Mg3Zn12GeTe16 (I-4m2), (001) surface
functional: DFT-r2SCAN
surface energy σ: 0.4 J m⁻²

CsCu$_{3}$S$_{2}$ (001) (C2/m)
functional: DFT-r2SCAN
surface energy σ: 0.3 J m⁻²

PdGe$_{2}$ (110) (Pnnm)
functional: DFT-r2SCAN
surface energy σ: 0.8 J m⁻²

Zr$_{5}$Ga$_{3}$ (111) (I4/mcm)
functional: DFT-r2SCAN
surface energy σ: 1.8 J m⁻²

Ba$_{15}$PbCu$_{32}$O$_{32}$ (001) (I$\bar{4}$m2)
functional: DFT-r2SCAN
surface energy σ: 0.8 J m⁻²

ScVGe (001) (I4/mmm)
functional: DFT-r2SCAN
surface energy σ: 1.0 J m⁻²

AcCoC$_{2}$ (111) (Amm2), no spin
functional: DFT-r2SCAN
surface energy σ: 1.1 J m⁻²

Gd$_{8}$Al$_{7}$MoO$_{24}$ (02$\bar{3}$) (P$\bar{1}$)
functional: DFT-r2SCAN
surface energy σ: 1.6 J m⁻²

Ca$_{2}$InAsN$_{4}$ (120) (Pmn2$_{1}$)
functional: DFT-r2SCAN
remark: perhaps lowered by a distortion
surface energy σ: 1.0 J m⁻²

Zr$_{2}$Ni$_{3}$ (151) (Fdd2), no spin
functional: DFT-r2SCAN
surface energy σ: 2.0 J m⁻²

Fe$_{8}$Ni (311) (C2/m)
functional: DFT-r2SCAN
surface energy σ: 2.5 J m⁻²

Sr9Ca17ZnO27 (R3m), (11-23) surface
functional: DFT-r2SCAN
remark: may be polar
surface energy σ: 1.4 J m⁻²

BiCuS (P1), (011) surface
functional: DFT-r2SCAN
surface energy σ: 0.3 J m⁻²

AgHg$_{2}$GaSe$_{4}$ (001) (I$\bar{4}$2m)
functional: r²SCAN+rVV10
surface energy σ: 0.3 J m⁻²

HfNb$_{3}$C$_{4}$ (100) (Pm$\bar{3}$m)
functional: DFT-r2SCAN
surface energy σ: 1.6 J m⁻²

NaAlSe2 (I-42d), (110) surface
functional: DFT-r2SCAN
surface energy σ: 0.5 J m⁻²

Cd2Ge2As3P (C2), (310) surface
functional: DFT-r2SCAN
surface energy σ: 0.7 J m⁻²

Hg$_{2}$CdTe$_{2}$Se (010) (Imm2)
functional: r²SCAN+rVV10
surface energy σ: 0.2 J m⁻²

LiRh$_{2}$Si$_{2}$ (211) (P4/mbm)
functional: DFT-r2SCAN
surface energy σ: 1.4 J m⁻²

Li$_{4}$Ag$_{4}$In (110) (I4/mmm)
functional: DFT-r2SCAN
surface energy σ: 0.8 J m⁻²

NiPdSb6 (C2/m), (010) surface, no spin
functional: r²SCAN+rVV10
surface energy σ: 0.7 J m⁻²

CaGdMg$_{2}$ (001) (P4/mmm)
functional: r²SCAN+rVV10
surface energy σ: 0.8 J m⁻²

LiAl5 (P6/mmm), (10-13) surface
functional: r²SCAN+rVV10
surface energy σ: 0.8 J m⁻²

X1-Gd$_{2}$SiO$_{5}$ (10$\bar{2}$)
functional: DFT-r2SCAN
surface energy σ: 0.9 J m⁻²